AuBaGe(11-20) surface (P-6m2, hexagonal), 8.9 Å slab | r2SCAN | density of states within about 0.2 eV of the Fermi level: 0.962 states/eV per atom
ZnCoRhTa(110) surface (F-43m, cubic), 6.4 Å slab | LDA | density of states within about 0.2 eV of the Fermi level: 0.684 states/eV per atom | largest spin moment on one atom: 0.000 μB
anticotunnite magnesium silicide(010) surface, 10.4 Å slab | r2SCAN | density of states within about 0.2 eV of the Fermi level: 0.148 states/eV per atom
Ni8Ti(100) surface (I4/mmm, tetragonal), 3.7 Å slab | PBEsol | density of states within about 0.2 eV of the Fermi level: 1.619 states/eV per atom | spin polarisation near the Fermi level: -64.22 % | largest spin moment on one atom: 0.713 μB
YbAl3 (Pm-3m), (311) surface, 7.6 Å film | HSE06 | density of states within about 0.2 eV of the Fermi level: 0.341 states/eV per atom
Ni2PdCo(11-20) surface (P3m1, trigonal), 6.4 Å slab | r2SCAN | density of states within about 0.2 eV of the Fermi level: 0.849 states/eV per atom | spin polarisation near the Fermi level: -66.93 % | largest spin moment on one atom: 2.219 μB
θ-CuGa2 (P4/mmm) | LDA | density of states within about 0.2 eV of the Fermi level: 0.243 states/eV per atom | mean Fermi velocity: 11.58 10⁵ m/s
Cu2Au5(001) surface (C2/c, monoclinic), 7.3 Å slab | r2SCAN+SOC (remark: doubtful: the cells may differ in a second way, such as a distortion that only some of them made, so their differences needn't come from the stated change) | density of states within about 0.2 eV of the Fermi level: 0.313 states/eV per atom